compound & space group & system & theory & remark & surface energy γ [J m-2] & observed \\
\hline
(11-20)-oriented Al2 As1 In1 Sb2 surface & P3m1 & t_film = 6.6 Å & PBE & - & 0.45 & - \\
(110)-oriented rock-salt BaTe surface & Fm-3m & t_film = 19.7 Å & PBE & doubtful: it includes the strain energy of another functional's geometry & 0.50 & - \\
(0001)-oriented C40 TaSi2 surface & - & t_film = 8.8 Å & PET-OMAD-S (machine-learned potential) & - & 2.27 & - \\
(11-20)-oriented Cd2 Mg1 O4 Zn1 surface & P3m1 & t_film = 5.1 Å & LDA & doubtful: it includes the strain energy of another functional's geometry & 1.23 & - \\
Hf2N2O & I4/mmm & (101) surface, 3.7 Å film & TPSS & doubtful: it includes the strain energy of another functional's geometry & 1.00 & - \\
(010)-oriented Co1 Cu1 Si2 surface & Pmc21 & t_film = 5.6 Å & PBEsol & - & 1.85 & - \\
(110)-oriented fcc Co surface & - & t_film = 5.0 Å & PBE & - & 2.45 & Co (Fm-3m): mean surface energy = 2.282 J/m² (high temperature, near melting point) \\
(110)-oriented 3C-AlN surface & - & t_film = 9.2 Å & LDA & - & 2.61 & - \\
(010)-oriented Al5 In1 P6 surface & Cm & t_film = 17.6 Å & PBEsol & - & 0.99 & - \\
NbPt2 & Immm & (010) surface, 8.0 Å film & PBEsol & doubtful: it includes the strain energy of another functional's geometry & 3.18 & - \\
(111)-oriented Cu3Au-type ScPt3 surface & - & t_film = 9.2 Å & PBE & - & 1.77 & - \\
(001)-oriented Ge1 Mg1 O2 surface & Pnma & t_film = 15.1 Å & LDA & doubtful: it includes the strain energy of another functional's geometry & 0.65 & - \\
(110)-oriented O1 Zn1 surface & F-43m & t_film = 9.7 Å & SevenNet-0+D3(BJ) (machine-learned potential) & - & 1.18 & - \\
(0001)-oriented α-Ga2O3 surface & R-3c & t_film = 9.0 Å & PET-MAD-S 1.6+D3(BJ) (machine-learned potential) & - & 1.45 & - \\
antifluorite Li2Te & Fm-3m & (110) surface, 11.5 Å film & PBEsol & - & 0.38 & - \\
(100)-oriented Li1 Sb1 Te2 surface & P-421m & t_film = 3.7 Å & rev-vdW-DF2 & doubtful: it includes the strain energy of another functional's geometry & 0.46 & - \\
(100)-oriented alpha-MgH2 surface & - & t_film = 6.7 Å & SevenNet-l3i5 (machine-learned potential) & - & 0.49 & - \\
(110)-oriented C1 Ge1 Si2 surface & I-42d & t_film = 3.5 Å & LAK & doubtful: it includes the strain energy of another functional's geometry & 0.94 & - \\
hcp Cu & P63/mmc & (0001) surface, 22.7 Å film & SevenNet-0 (machine-learned potential) & - & 1.30 & Cu (Fm-3m): mean surface energy = 1.65 J/m² (solid-vapour) \\
(110)-oriented Co1 Fe1 O2 surface & P4/mmm & t_film = 4.2 Å & PBEsol & not the ground state & 0.58 & - \\
In3Al2As2Sb3 & Imm2 & (100) surface, 6.7 Å film & PET-MAD-S 1.6 (machine-learned potential) & - & 0.59 & - \\
(11-20)-oriented C2 Si1 Ti1 surface & P3m1 & t_film = 4.9 Å & MACE-MPA-0+D3(BJ) (machine-learned potential) & - & 2.49 & - \\
InGaN2 & Cm & (010) surface, 6.8 Å film & SevenNet-l3i5 (machine-learned potential) & - & 1.23 & - \\
(100)-oriented tetragonal Pt2Si surface & - & t_film = 7.9 Å & PET-OMat-S (machine-learned potential) & - & 1.45 & - \\